Simulation summary

SnGe3O6 in #146, at 0.5 gigapascals by rVV10 => cell volume per atom 14.5 A^3/atom
Hg2Mg2Se3Te in #160, under biaxial strain of +2% in the (11-20) plane by r2SCANh => calculated smallest direct gap 0.740 eV, strain energy per atom 5.480 meV atom⁻¹, ⟨σ_∥⟩ (tension positive) 1.497 GPa
Ga3AlN4 in R3m, +0.8% uniaxial strain along [11-20] by PET-OMat-S (machine-learned potential) => lowest Γ-point phonon frequency excluding acoustic modes (imaginary reported as negative) 104.7 1/cm
CuLi4NBr2 in #71 by HISS => cell volume per atom 17.1 A^3/atom